BaPd2As2 in I4/mmm, r2SCAN structure | r²SCAN with spin–orbit coupling | mean Fermi velocity vF 6.24 ×10⁵ m/s
tetragonal Pt2 Si2 Y1 in P4/nmm, r2SCAN structure | LAK | mean Fermi velocity vF 6.44 ×10⁵ m/s
tetragonal Ca1 In1 in I4/mmm, r2SCAN structure | LAK | mean Fermi velocity vF 7.15 ×10⁵ m/s
Ca3TlN in Pm-3m, r2SCAN structure | LAK | mean Fermi velocity vF 5.30 ×10⁵ m/s
tetragonal As2 Ni2 Sr1 in I4/mmm, r2SCAN structure | r2SCAN | mean Fermi velocity vF 4.90 ×10⁵ m/s
D019 MgCd3 in P63/mmc, r2SCAN structure | HSE06 | mean Fermi velocity vF 12.2 ×10⁵ m/s
tetragonal Ga3 Nb5 in I4/mcm, r2SCAN structure | HSE06 | mean Fermi velocity vF 4.36 ×10⁵ m/s
filled skutterudite BaOs4Sb12, r2SCAN structure | HSE06 | mean Fermi velocity vF 3.20 ×10⁵ m/s